First-principles data

Task: estimate the PBEsol on HSE06 geometries result for a defect pair of a vacant nitrogen site and carbon replacing nitrogen (VN–CN) in beta-trisilicon tetranitride (charge +1, spin 1/2, on the N site with 3 Si at a mean 1.74 Å and the N site with 3 Si at a mean 1.74 Å, about C1 symmetry, nucleus: Si with 3 N at 1.73 to 1.75 Å and 1 C at 1.85 Å, 1.85 Å from the atom with the most spin) (remark: this charge is never the stable one).
Answer: Voronoi spin population of the atom 0.014 electrons

Q: What does HSE06 hybrid DFT give for a defect pair of an interstitial cobalt atom and substitutional germanium (Co_i–Ge_Si) in diamond cubic elemental silicon (charge +1, spin 1, about C2v symmetry, nucleus: Ge with 4 Si at 2.39 to 2.43 Å and 1 Co at 2.77 Å, part of the defect, 2.77 Å from the atom with the most spin)?
A: The Voronoi spin population of the atom is -0.009 electrons, the atomic s spin population ρs (PAW sphere) is 0.002 electrons, the l = 1 component of the spin population in the atom's PAW sphere is -0.008 electrons and the d-projected spin magnetization within the atom's PAW sphere is 0.002 electrons.

Q: What does r2SCAN on HSE06 geometries give for a vacancy of Ga next to interstitial H in zinc-blende GaAs (F-43m) (charge -1, spin 1/2, about Cs symmetry, nucleus: Ga with 4 As at 2.43 to 2.48 Å, 2.43 Å from the atom with the most spin, mean of 2 alike) (remark: probably depends on the cell's size)?
A: The Voronoi spin population of the atom is 0.006 electrons.

Task: estimate the DD-PBE0 on HSE06 geometries result for interstitial oxygen (O_i) in hafnium(IV) oxide (HfO2) (Pca21, no. 29) (charge -1, spin 1/2, about C1 symmetry, nucleus: Hf with 8 O at 2.05 to 2.32 Å, 4.31 Å from the atom with the most spin) (remark: this charge is never the stable one; the electron may be partly the host's own).
Answer: Voronoi spin population of the atom 0.018 electrons

Q: What does HSE06 hybrid DFT give for O on C's site in 4H-SiC (P63mc) (4H polytype, charge +1, spin 1/2, on the hexagonal site of C, about Cs symmetry, nucleus: Si with 4 C at 1.87 to 1.89 Å, 2.89 Å from the atom with the most spin)?
A: The Voronoi spin population of the atom is 0.028 electrons, the atomic s spin population ρs (PAW sphere) is 0.002 electrons, the l = 1 component of the spin population in the atom's PAW sphere is 0.003 electrons and the d-projected spin magnetization within the atom's PAW sphere is 0.007 electrons.

Task: estimate the HSE06 hybrid DFT result for a defect pair of phosphorus replacing silicon and carbon replacing silicon (PSi–CSi) in quartz (silicon(IV) oxide) (P3221, no. 154) (charge 0, spin 1/2, about C1 symmetry, nucleus: P with 4 O at 1.45 to 1.58 Å, part of the defect, 4.01 Å from the atom with the most spin) (remark: this charge is never the stable one).
Answer: Voronoi spin population of the atom 0.000 electrons

Task: estimate the PBEsol on HSE06 geometries result for a defect pair of a vacant zinc site and tungsten replacing indium (VZn–WIn) in indium gallium zinc oxide (InGaZnO4) (P2/m, no. 10) (Ga and Zn ordered in rows, charge +2, spin 1/2, on the In site with 6 O at a mean 2.19 Å, about C1 symmetry, nucleus: W with 7 O at 1.80 to 2.38 Å, part of the defect, 4.26 Å from the atom with the most spin) (remark: not fully relaxed).
Answer: Voronoi spin population of the atom 0.000 electrons